DFT results

Compound & Symmetry & Functional & Remark & E$_f$ [eV atom⁻¹] & measured \\
\hline
Rb2TcCl2I4 & C2/m & PBEsol & - & -1.01 & - \\
RuCuZn2 & R-3m & optPBE-vdW & doubtful: it includes the strain energy of another functional's geometry & 0.03 & - \\
Ag$_4$Cu$_5$ & P3m1 & mBEEF & doubtful: it includes the strain energy of another functional's geometry & 0.11 & - \\
MgAuBiTe3 & P21/m & HSE06 & doubtful: it includes the strain energy of another functional's geometry & -0.37 & - \\
Hf$_3$Cd$_2$HgGa$_6$ & C2/m & r2SCAN & - & -0.26 & - \\
ordered Ru$_2$Si$_{0.25}$Ge$_{0.75}$ & Pm & r2SCAN & - & -0.16 & - \\
Hf$_4$Ta$_3$C$_7$ & C2/m & PET-MAD-S 1.6 (machine-learned potential) & - & -0.98 & - \\
Ca$_2$CdSbBi & Cmc2$_1$ & HSE06 & doubtful: it includes the strain energy of another functional's geometry & -0.83 & - \\
WRh$_3$ & I4/mmm & HSE06 & doubtful: it includes the strain energy of another functional's geometry & -0.32 & - \\
Sc2AgGa2 & P4/mbm & PBEsol & - & -0.57 & - \\
Mg4La2PtPd & Amm2 & SevenNet-0 (machine-learned potential) & - & -0.61 & - \\
SrIn2Bi & Pmmn & r²SCAN+SOC & doubtful: it includes the strain energy of another functional's geometry & -0.44 & - \\
pseudowollastonite-type strontium metasilicate & - & BEEF-vdW & doubtful: it includes the strain energy of another functional's geometry & -3.10 & formation enthalpy -390.09 kcal/mol, or -3.3832 eV/atom (298 K) \\
Sr$_5$Ca$_3$Ni$_2$S$_{12}$ & R32 & r2SCAN & - & -1.72 & - \\
Hf$_8$Co$_4$SnSb$_3$ & Cm & PBEsol & - & -0.49 & - \\
ScGeO & P4/nmm & mBEEF & doubtful: it includes the strain energy of another functional's geometry & -2.22 & - \\